When the gas-phase protonolysis TS for PtF6 + HBr → PtBrF5 + HF (triplet pathway, step 2 of 2) is calculated with ωB97X-D3(BJ), the r_Pt–F (bond cleaved in the reaction) is 2.50 Å, the MBO(Pt–F) for the bond broken during the reaction is 0.17, the r_H–Br (bond cleaved in the reaction) is 3.83 Å, the MBO(H–Br) for the bond broken during the reaction is 0.00, the separation of the platinum and bromine atoms between which the reaction forms a bond is 3.15 Å and the platinum-bromine bond order from Mayer analysis for the bond that the reaction forms is 0.20.

When the gas-phase protonolysis TS for PtF6 + HI → PtF5I + HF (triplet pathway, step 2 of 2) is calculated with ωB97X-D3(BJ), the r_Pt–F (bond cleaved in the reaction) is 3.01 Å, the MBO(Pt–F) for the bond broken during the reaction is 0.10, the r_H–I (bond cleaved in the reaction) is 3.68 Å, the MBO(H–I) for the bond broken during the reaction is 0.00, the separation of the platinum and iodine atoms between which the reaction forms a bond is 2.87 Å and the platinum-iodine bond order from Mayer analysis for the bond that the reaction forms is 0.22.